Simulation summary

According to RPBE, a 2D sheet of ordered ZrS₀.₅Se₁.₅ has an E_vac − E_CBM of 4.99 eV.
At the MACE-MPA-0+D3(BJ) (machine-learned potential) level, InGaSeTe in R3m (remark: without LO-TO splitting) shows a highest Γ-point phonon frequency of 236 1/cm.
At the DFT (r2SCAN) level, Al₃LaPd in I4mm, No. 107 (remark: without LO-TO splitting) shows a highest Γ-point phonon frequency of 318 1/cm.
At the HSE06@PBE level, barium tritelluride in P4̄2₁m, No. 113 shows a calculated smallest direct gap of 1.072 eV.
At the DFT (PBEsol) level, FK₂Te₂Y in Cmmm, No. 65 (with the lattice vectors of Ag₂YTe₂F) shows an average nearest-neighbor distance ⟨dNN⟩ of 2.601 Å and an average of the 6 shortest interatomic distances from the K site of 3.000 Å.
According to DFT (PBEsol), AlB₂N₄Sc in P1, No. 1 (P1 ordering, 56% unlike pairs) (remark: doubtful: the cells may differ in a second way, such as a distortion that only some of them made, so their differences needn't come from the stated change) has a ΔHf of -1.33 eV atom⁻¹.
At the DFT (PBE) level, ordered Hf₀.₂₅Zr₀.₇₅O₂ in P4̄m2, No. 115 (remark: doubtful: it includes the strain energy of another functional's geometry) shows a ΔHf of -3.41 eV atom⁻¹.
At the AM05 level, Be₃O₃SeZn in Pm, No. 6 (remark: doubtful) shows a direction-averaged hole mass mh (harmonic mean) of 0.440 m₀, a G_VRH of 52.13 GPa and a Hill-averaged Young's modulus of 134.8 GPa.